Relaxed structures from a DFT study of Ag on Ga's site in GaAlSb2 (P-4m2)

They can include metastable forms and reference structures, such as a clean host or a free molecule. Learned potentials proposed many of the starting structures, and made any amorphous part.

A periodic cell (AgAl12Ga11Sb24, charge +1, net moment 3 μB), relaxed in DD-RSH-CAM:
48
Lattice="-4.3383 -8.6766 -6.1288 4.3383 -8.6766 6.1288 -8.6766 4.3383 6.1288" pbc="T T T"
Ag -4.327 -8.689 -6.094
Al -6.519 -6.514 -3.062
Sb -6.497 -8.695 -1.553
Sb -2.169 -8.694 -1.553
Sb -2.173 -13.032 -1.516
Sb -6.513 -4.34 -1.53
Sb -2.17 -4.338 -1.532
Ga -4.332 -8.683 -0.02
Ga -8.678 -4.355 0.022
Ga -4.336 -4.351 -0.004
Sb -4.341 -10.851 1.52
Sb -0.001 -10.833 1.54
Sb -8.669 -6.538 1.529
Sb -4.336 -6.522 1.516
Sb 0 -6.536 1.535
Sb -8.676 -2.172 1.531
Sb -4.333 -2.183 1.523
Sb -0.006 -15.11 1.571
Sb 0.004 -2.276 1.559
Al -6.513 -10.841 3.048
Al -6.501 -2.193 3.047
Al -2.177 -10.861 3.055
Al -10.84 -6.535 3.055
Al -6.497 -6.522 3.052
Al -2.174 -6.516 3.053
Al -10.84 -2.175 3.059
Al -2.169 -2.196 3.055
Sb -6.456 -13.03 4.544
Sb 2.125 -8.681 4.549
Sb -6.507 -8.685 4.587
Sb -2.177 -8.689 4.577
Sb -6.503 -4.355 4.577
Sb -2.182 -4.361 4.593
Sb -6.498 -0.029 4.579
Ga -8.673 -8.661 6.112
Ga -4.339 -8.694 6.118
Ga -0.008 -8.691 6.131
Ga -4.348 -4.354 6.123
Ga -8.671 -4.347 6.094
Ga -0.018 -4.342 6.122
Ga -8.666 -0.043 6.096
Ga -4.328 -0.018 6.109
Sb -4.334 -6.526 7.647
Sb -4.334 -2.183 7.644
Sb 0 -6.509 7.652
Al -6.491 -6.535 9.172
Al -2.177 -6.542 9.178
Al -6.496 -2.152 9.17

A periodic cell (AgAl12Ga11Sb24, charge +1, net moment 1 μB), relaxed in DD-RSH-CAM:
48
Lattice="-4.3383 -8.6766 -6.1288 4.3383 -8.6766 6.1288 -8.6766 4.3383 6.1288" pbc="T T T"
Al -6.527 -6.525 -3.066
Sb -2.184 -13.074 -1.526
Sb -6.505 -8.696 -1.53
Sb -2.156 -8.69 -1.532
Sb -6.492 -4.342 -1.533
Sb -2.163 -4.304 -1.526
Ga -4.33 -8.677 -0.017
Ga -8.681 -4.355 -0.014
Ga -4.327 -4.343 -0.004
Ag -0.007 -0.012 0.014
Sb -4.344 -10.856 1.519
Sb -0.012 -10.877 1.519
Sb -8.671 -6.523 1.533
Sb -4.342 -6.518 1.525
Sb -0.018 -6.499 1.512
Sb -8.671 -2.178 1.529
Sb -4.325 -2.164 1.513
Sb 0.024 -15.155 1.634
Sb 0.039 -2.225 1.62
Al -6.515 -10.861 3.042
Al -2.179 -10.863 3.043
Al -2.177 -6.513 3.046
Al 2.139 -6.533 3.022
Al -6.495 -2.181 3.037
Al -10.815 -6.54 3.091
Al -6.507 -6.518 3.052
Al -10.811 -2.161 3.089
Al -2.169 -2.186 3.059
Sb -6.46 -13.033 4.565
Sb -6.517 -8.696 4.585
Sb -2.194 -8.689 4.577
Sb 2.168 -8.677 4.552
Sb -2.182 -4.364 4.6
Sb -6.501 -4.347 4.581
Sb -6.494 -0.015 4.581
Ga 0.014 -8.7 6.047
Ga -8.687 -8.738 6.092
Ga -4.348 -8.697 6.106
Ga -4.348 -4.353 6.129
Ga -0.016 -4.354 6.124
Ga -8.666 -4.346 6.1
Ga -8.662 0.034 6.087
Ga -4.335 -0.012 6.124
Sb 0 -6.537 7.639
Sb -4.349 -6.532 7.658
Sb -4.349 -2.187 7.66
Al -6.526 -6.5 9.159
Al -2.171 -6.526 9.164
